Computed values

When BaZn3P3 (Pm-3n, no. 223) is calculated with r2SCAN meta-GGA, the interband contribution to ε_2 at 3 eV is 7.3 and the interband contribution to ε_2 at 5 eV is 7.4.